## ZnTe (space group #216), perfect dislocation of pure screw character, Burgers vector 1/2⟨110⟩, line along ⟨110⟩, core structure: shuffle set, in the middle of a six-membered ring, dipole array with cores 21 Å apart
DFT (r2SCAN) results
remark: not checked against measurements
shortest Zn-Te bond length at the dislocation core: 2.57 Å
max. Zn-Te bond length (dislocation core): 2.93 Å

## gas-phase dissociative electron attachment e⁻ + AlH(OEt) → Al(OEt) + H⁻
r²SCAN-D4//ωB97X-D3(BJ) results
remark: not checked against measurements
thermochemical threshold at 0 K: 0.99 eV

## otherwise clean GaAs(001)-β2(2×4), reaction CH3* + H* → CH4(g) (recombinative desorption) at a threefold atom at the trench's edge and the dimer atom that it bears (Ga-CH3 and As-H), 2.55 nm² cell
r²SCAN+rVV10 results
remark: not checked against measurements; the surface rearranged as it relaxed
reaction energy with products at infinite separation: 0.03 eV
reaction energy, final state = products on the surface before desorption: -0.18 eV
energy of desorption of the gaseous product: 0.21 eV

## O vacancy with added H near the amorphous HfO2/amorphous SiO2 interface, 0.3 angstroms inside the HfO2 (amorphous) from interface 1
DFT (r2SCAN) results
remark: one site in one model; its depth differs with its charge; not checked against measurements
binding energy with respect to atomic H (positive = exothermic binding) at EF = EC of amorphous HfO2: 3.83 eV

## H solute at the Σ3 (111)[1-10] STGB in fcc Cu, 0.66 nm² per solute atom
RPBE results
remark: the same calculation in r2SCAN missed its lab check
min E_seg vs. interstitial solute in bulk Cu (E_seg < 0: segregation favored): 0.00 eV

## [Ir(NH3)5(H2O)]³⁺ dissolved in water, octahedral, S = 0
B3LYP-D4/C-PCM with no outer waters results
shortest bond length from Ir to ammonia: 2.065 Å
longest bond length from Ir to ammonia: 2.105 Å
Ir–OH₂ distance: 2.128 Å

## RhH(PF3)2 adsorption on Si-terminated MnP-type RhSi(011), axes ordered b < a < c
rev-vdW-DF2 results
sum of net atomic Bader charges over the adsorbate: -0.80 e
adsorption-induced work function change at a coverage of one adsorbate per 1.58 nm²: 0.33 eV
ω_max of the adsorbate (harmonic): 1424 cm⁻¹

## isolated Y⁰–I⁰ atom pair, lowest state found, referenced to the free atoms
scalar-relativistic LDA results
remark: not checked against measurements
potential energy of interaction with the atoms 0.35 Å apart: 8134.4 eV
potential energy of interaction with the atoms 0.4 Å apart: 5575.8 eV
potential energy of interaction with the atoms 0.45 Å apart: 3980.7 eV
potential energy of interaction with the atoms 0.5 Å apart: 2953.3 eV
potential energy of interaction with the atoms 0.6 Å apart: 1713.5 eV
potential energy of interaction with the atoms 0.7 Å apart: 1012.6 eV

## a-SiO2 terminated by OH at an areal density of 4.1 nm⁻², band of the antisymmetric deformation of CH3 bonded to N (the higher in wavenumber of 2 such; 2 modes per cell) at the reacting site after the step O-H* + O-Hf(NEtMe)3* → (O)2Hf(NEtMe)2* + HNEtMe (earlier: Hf(NEtMe)4 binds at O-H and loses NEtMe as HNEtMe), simulation cell of 1.5 nm²
r²SCAN+rVV10 results
remark: not checked against measurements; one small patch, and a learned potential made the glass; the product may have lower forms
infrared intensity per cell for polarization perpendicular to the surface: 6.4 km/mol

## interstitial O near the interface of amorphous HfO2 on amorphous In3GaZn2O8, 2.8 Å into the amorphous HfO2 from interface 1, bonded to 3 Hf + 1 O at charge +2, bonded to 3 Hf at charge -2, Fermi level at the VBM of amorphous In3GaZn2O8, against O2 molecules
hybrid DFT (HSE06) results
remark: one site in one model; the defect moves or rebonds away from this site; a charge may be bound only by the small cell; not checked against measurements
ΔEf, charge state +1: 1.11 eV

## monoclinic HfO2 (space group P21/c), S on O's site, charge +2, on the O site with 3 Hf at 2.04 to 2.14 Å
DFT (r2SCAN) results
Bader effective charge of an individual O atom at a distance of 2.9 Å from the defect center: -1.35 e
Bader effective charge of an individual O atom at a distance of 3.0 Å from the defect center: -1.35 e
Bader effective charge of an individual Hf atom at a distance of 3.2 Å from the defect center: 2.63 e
Bader effective charge of an individual O atom at a distance of 3.3 Å from the defect center: -1.34 e
mean Bader charge per atom for 2 O atoms lying 3.4 Å from the defect center: -1.29 e
Bader effective charge of an individual O atom at a distance of 3.8 Å from the defect center: -1.34 e

## gas-phase reaction Pb(OH)2 → Pb(OH) + OH
ωB97M(2)//PBE0-D3(BJ) results
remark: not checked against measurements
BDE at 298 K: 334.3 kJ/mol